Calculated properties

HISS run on Au6Ca2Sb(10-10) surface [P-3m1, #164], t_film = 22.0 Å finished: density of states N(E) averaged over approximately E_F ± 0.2 eV = 0.269 states/eV per atom
LDA run on ReCsCl6(11-20) surface [R-3, #148], t_film = 9.3 Å finished: density of states N(E) averaged over approximately E_F ± 0.2 eV = 0.733 states/eV per atom, degree of spin polarisation around E_F = 99.68 %, largest on-site spin moment = 1.326 μ_B
HSE06 run on GdOs2Si2 [I4/mmm], (100) surface, 4.1 Å film finished: density of states N(E) averaged over approximately E_F ± 0.2 eV = 0.389 states/eV per atom, degree of spin polarisation around E_F = 33.20 %
r2SCAN run on PtPdTe3Se [P3m1], sheet, 3 layers finished: density of states N(E) averaged over approximately E_F ± 0.2 eV = 0.429 states/eV per atom
r2SCAN+rVV10 run on AgCoLa2(010) surface [P21/m, #11], t_film = 11.1 Å finished: density of states N(E) averaged over approximately E_F ± 0.2 eV = 0.874 states/eV per atom
r2SCAN run on SnCuAg2Se4(100) surface [I-42m, #121], t_film = 5.7 Å finished: density of states N(E) averaged over approximately E_F ± 0.2 eV = 0.484 states/eV per atom
optB88-vdW run on Ta4WRu [P4/mmm] finished: density of states N(E) averaged over approximately E_F ± 0.2 eV = 0.502 states/eV per atom
r2SCAN run on Zn6Ni5Mn(001) surface [Immm, #71], t_film = 16.9 Å finished: density of states N(E) averaged over approximately E_F ± 0.2 eV = 0.402 states/eV per atom, degree of spin polarisation around E_F = -12.89 %, largest on-site spin moment = 3.760 μ_B
r2SCAN run on SnPd2Ca(001) surface [Pmmn, #59], t_film = 10.6 Å finished: density of states N(E) averaged over approximately E_F ± 0.2 eV = 0.359 states/eV per atom
r2SCAN-L run on Ti2Al5 [C2/m] finished: density of states N(E) averaged over approximately E_F ± 0.2 eV = 0.578 states/eV per atom
PBEsol run on SnInAu2(11-20) surface [R3m, #160], t_film = 5.9 Å (remark: doubtful) finished: density of states N(E) averaged over approximately E_F ± 0.2 eV = 0.399 states/eV per atom
r2SCAN run on GaMg3, slab model of the (111) surface, t ≈ 12 Å, outermost Ga atoms replaced with In (remark: doubtful) finished: density of states N(E) averaged over approximately E_F ± 0.2 eV = 0.332 states/eV per atom
HISS run on NbS2 [R3m, #160], isolated sheet, thickness 1 layer finished: density of states N(E) averaged over approximately E_F ± 0.2 eV = 0.496 states/eV per atom
HSE12s run on Pt2WGe3(110) surface [Pmc21, #26], t_film = 10.1 Å finished: density of states N(E) averaged over approximately E_F ± 0.2 eV = 0.302 states/eV per atom
PBEsol+SOC run on NiPuC2 [Amm2, #38] finished: density of states N(E) averaged over approximately E_F ± 0.2 eV = 1.568 states/eV per atom, largest on-site spin moment = 4.461 μ_B, maximum absolute local orbital moment = 2.360 μ_B
HSE06 run on MoScB2(010) surface [Amm2, #38], t_film = 4.9 Å finished: density of states N(E) averaged over approximately E_F ± 0.2 eV = 0.623 states/eV per atom
r2SCAN run on AgSr2, slab model of the (101) surface, t ≈ 10 Å, outermost Sr atoms replaced with La finished: density of states N(E) averaged over approximately E_F ± 0.2 eV = 1.159 states/eV per atom
r2SCAN+rVV10 run on GaSrSi(11-20) surface [P-6m2, #187], t_film = 10.4 Å finished: density of states N(E) averaged over approximately E_F ± 0.2 eV = 0.367 states/eV per atom
HSE06 run on NiPt2Ta [Pmmn, #59] finished: density of states N(E) averaged over approximately E_F ± 0.2 eV = 0.337 states/eV per atom
HSE06 run on Ca2Zn3Al [P63/mmc], (10-10) surface, 14.5 Å film (remark: doubtful) finished: density of states N(E) averaged over approximately E_F ± 0.2 eV = 0.281 states/eV per atom
PBEsol run on VHf3NbC5 [Imm2] finished: density of states N(E) averaged over approximately E_F ± 0.2 eV = 0.316 states/eV per atom, polycrystalline shear modulus in the Voigt-Reuss-Hill approximation = 198.1 GPa, polycrystalline Young's modulus (Hill) = 477.5 GPa, Poisson's ratio (Hill) = 0.205, longitudinal wave speed c_L in a polycrystal = 7.012 km s⁻¹, isotropic aggregate V_S = 4.269 km s⁻¹
r2SCAN run on α-CrSr2O4(001) surface, t_film = 18.8 Å finished: density of states N(E) averaged over approximately E_F ± 0.2 eV = 0.440 states/eV per atom, degree of spin polarisation around E_F = 100 %, largest on-site spin moment = 1.992 μ_B
r2SCAN run on BiZr8 [I4/mmm, #139] finished: density of states N(E) averaged over approximately E_F ± 0.2 eV = 1.075 states/eV per atom
TASK run on IrCu3 [P63/mmc] finished: density of states N(E) averaged over approximately E_F ± 0.2 eV = 0.824 states/eV per atom